Calculated properties

r2SCAN gives La3PuO8 in Cmcm an electron effective mass m* of 24.00 m_e.
r2SCAN gives BaGaAl in P4/nmm a ΔE_f of -0.46 eV atom⁻¹.
r2SCAN gives Ho5Au2Sb in I4/mcm a DOS at the Fermi level of 0.75 per eV per atom.
r2SCAN predicts that ScNiZn4 in Pmma has a real part of the dielectric constant at a wavelength of 633 nm of -4.8 and an imaginary part of the dielectric constant at a wavelength of 633 nm of 17.
r2SCAN gives La2EuPt3Pb3 in Amm2 a mean Bader effective charge Q_B of La of 1.53 e, a mean Bader effective charge Q_B of Eu of 1.33 e, a mean Bader effective charge Q_B of Pt of -1.37 e and a mean Bader effective charge Q_B of Pb of -0.09 e.
r2SCAN gives Rh5PtZn6 in Cmmm a real part of the dielectric constant at a wavelength of 633 nm of -1.1 and an imaginary part of the dielectric constant at a wavelength of 633 nm of 15.
r2SCAN gives La8Au2Ga in C2/m (remark: metallic, and in good metals electrons carry most of the heat) a Pugh's ductility index (B/G) of 2.20, a longitudinal sound velocity of 2.75 km/s, a transverse speed of sound of 1.47 km/s, an average speed of sound of 1.64 km/s, a characteristic Debye temperature Θ of 155 K and a lower limit of lattice thermal conductivity of 0.32 W m⁻¹ K⁻¹.
r2SCAN predicts that SrWON2 in P1 has a W 5d electron count per atom (filled states) of 3.4, a band center ε_5d − E_VBM of occupied W states of -4.77 eV, an O 2p electron count per atom (filled states) of 5.1, a band center ε_2p − E_VBM of occupied O states of -3.90 eV, a N 2p electron count per atom (filled states) of 4.2 and a band center ε_2p − E_VBM of occupied N states of -3.21 eV.
r2SCAN predicts that Zr5TaFe4 in P4/mmm (remark: metallic, and in good metals electrons carry most of the heat) has a Pugh's ductility index (B/G) of 2.48, a longitudinal sound velocity of 4.76 km/s, a transverse speed of sound of 2.44 km/s, an average speed of sound of 2.73 km/s, a characteristic Debye temperature Θ of 316 K and a lower limit of lattice thermal conductivity of 0.81 W m⁻¹ K⁻¹.
HSE06 gives lutetium(III) fluoride in P-3m1 a calculated smallest direct gap of 9.63 eV, a calculated E_g^SOC of 9.31 eV and a calculated SOC-corrected minimum direct gap of 9.52 eV.
r2SCAN predicts that BaSr2In6O12 in P-6 has an energy separation ΔE to the next valence band of 0.00 eV.
r2SCAN+U+rVV10 predicts that MnCl2·H2O in Pnma has a net magnetization of 0.00 μB/atom.